Simulation summary

the RPA on the spins' coupling (on r²SCAN+U's orbitals) run on NiSeO4 (Cmcm) finished: E_AFM − EFM (RPA) = -8 meV per magnetic atom
the RPA on the spins' coupling (on r²SCAN+U's orbitals) run on Fe2LiNaSi4O12 (C2) (remark: too small to rank the orders) finished: E_AFM − EFM (RPA) = -4 meV per magnetic atom
the RPA on the spins' coupling (on r²SCAN+U's orbitals) run on V4O13P2 (P1) (remark: too small to rank the orders) finished: E_AFM − EFM (RPA) = 0.0 meV per magnetic atom
the RPA on the spins' coupling (on r²SCAN+U's orbitals) run on MnP3O9 (Cc) (remark: too small to rank the orders) finished: E_AFM − EFM (RPA) = -1 meV per magnetic atom
the RPA on the spins' coupling (on r²SCAN+U's orbitals) run on PaSrCl6 (R-3) (remark: too small to rank the orders) finished: E_AFM − EFM (RPA) = 0.0 meV per magnetic atom
the RPA on the spins' coupling (on r²SCAN+U's orbitals) run on VMgO3 (Cmcm) (remark: too small to rank the orders) finished: E_AFM − EFM (RPA) = -1 meV per magnetic atom
the RPA on the spins' coupling (on r²SCAN+U's orbitals) run on V6O5F19 (Cm) (remark: too small to rank the orders) finished: E_AFM − EFM (RPA) = -1 meV per magnetic atom
the RPA on the spins' coupling (on r²SCAN+U's orbitals) run on betaII-MnLi2SiO4 (remark: too small to rank the orders) finished: E_AFM − EFM (RPA) = -4 meV per magnetic atom
the RPA on the spins' coupling (on r²SCAN+U's orbitals) run on Cd2MnTe3 (I-4m2) finished: E_AFM − EFM (RPA) = -19 meV per magnetic atom, RPA cation–anion–cation exchange constant = -4.9 meV
the RPA on the spins' coupling (on r²SCAN+U's orbitals) run on V5Cs2O13 (I4mm) (remark: too small to rank the orders) finished: E_AFM − EFM (RPA) = -4 meV per magnetic atom
the RPA on the spins' coupling (on r²SCAN+U's orbitals) run on MnNbOF5·4H2O (P2_1) (remark: too small to rank the orders) finished: E_AFM − EFM (RPA) = 0.0 meV per magnetic atom
the RPA on the spins' coupling (on r²SCAN+U's orbitals) run on AgFe(SeO4)2 (C2/m) finished: E_AFM − EFM (RPA) = -7 meV per magnetic atom